Simulation summary

## fluorinated m-ZrO2(-111) with 18.0 F/nm², reaction Zr(NH3)* + NH3(g) → Zr(NH3)2* at a top Zr atom (originally bonded to already come out onto the surface, 6.4 Å from its site, and has 6 F), reconstructed surface, 1.33 nm² cell
r2SCAN+rVV10 results
remark: not checked against measurements; includes a rearrangement of the surface; the surface has many rebuilt forms, and lower ones may exist; the surface is metastable, as it has a lower form
reaction energy of the ligand's uptake: -1.44 eV

## clean Cu2O(111), reaction Cu* + Htfac(g) → Cu(tfac)* + H* (on O) (tfac = trifluoroacetylacetonate) at a top Cu atom (originally bonded to 1 O), 1.24 nm² surface cell
HSE06-D3(BJ)//r2SCAN+rVV10 results
remark: not checked against measurements
reaction energy of the ligand's uptake: -1.47 eV

## (-111) face of β-ZrF4, reaction Zr* + F* + HNMe2(g) → Zr(NMe2)* + HF(g) at a top Zr atom (originally bonded to 6 F), 1.80 nm² surface cell
r2SCAN+rVV10 results
remark: not checked against measurements
reaction energy of the ligand's uptake: 0.79 eV

## α-AlF3(01-12) + 1 AlF3, reaction AlI2* + F* + HI(g) → AlI3* + HF(g) at the added Al atom (originally bonded to 5 F), 1.92 nm² surface cell
ωB97M-V//r2SCAN+rVV10 results
remark: not checked against measurements; a state may be metastable
reaction energy of the ligand's uptake: 0.57 eV

## β-ZrF4(100) plus one ZrF4 formula unit, reaction ZrCl* + F* + SiCl4(g) → ZrCl2* + SiFCl3(g) at the added Zr atom (originally bonded to 6 F), 1.54 nm² surface cell
r2SCAN+rVV10 results
remark: not checked against measurements
reaction energy of the ligand's uptake: -0.26 eV

## YF3(010) surface, reaction YCl* + F* + HCl(g) → YCl2* + HF(g) at a top Y atom (originally bonded to 8 F), 1.66 nm² surface cell
RPBE//r2SCAN+rVV10 results
remark: not checked against measurements
reaction energy of the ligand's uptake: 0.33 eV

## fluorinated α-Al2O3 (0001) surface with an F coverage of 15.3 nm⁻², reaction Al(HCOO)* + F* + HCOOH(g) → Al(HCOO)2* + HF(g) at a top Al atom (originally bonded to 3 O and 3 F), 1.37 nm² surface cell
ωB97M-V//r2SCAN+rVV10 results
remark: not checked against measurements
reaction energy of the ligand's uptake: 0.60 eV

## SnF4(001) surface, reaction Sn(acac)* + F* + Sn(acac)2(g) → Sn(acac)2* + SnF(acac)(g) at a top Sn atom (originally bonded to 6 F), 1.65 nm² surface cell
HSE06-D3(BJ)//r2SCAN+rVV10 results
remark: not checked against measurements
reaction energy of the ligand's uptake: -0.06 eV

## LaCl3(10-10) surface, reaction La(CH3)2* + Cl* + CH4(g) → La(CH3)3* + HCl(g) at a top La atom (originally bonded to 8 Cl), 1.96 nm² surface cell
r2SCAN+rVV10 results
remark: not checked against measurements
reaction energy of the ligand's uptake: 3.47 eV

## clean amorphous HfO2 surface, reaction Hf(CF3COO)2* + CF3COOH(g) → Hf(CF3COO)3* + H* (on O) at a top Hf atom (originally bonded to 5 O), 1.19 nm² surface cell
r2SCAN+rVV10 results
remark: not checked against measurements; a state may be metastable; one patch of a glass that a learned potential made
reaction energy of the ligand's uptake: -1.22 eV

## F-terminated bixbyite In2O3(111) (3.4 F nm⁻²), reaction InBr2* + F* + HBr(g) → InBr3* + HF(g) at a top In atom (originally bonded to 3 O and 3 F), 1.78 nm² surface cell
HSE06-D3(BJ)//r2SCAN+rVV10 results
remark: not checked against measurements; a state may be metastable
reaction energy of the ligand's uptake: -0.68 eV

## NiCl2(10-14), reaction Ni(SMe2)* + SMe2(g) → Ni(SMe2)2* at a top Ni atom (originally bonded to 5 Cl), 1.44 nm² cell
rev-vdW-DF2//r2SCAN+rVV10 results
remark: not checked against measurements
reaction energy of the ligand's uptake: -0.65 eV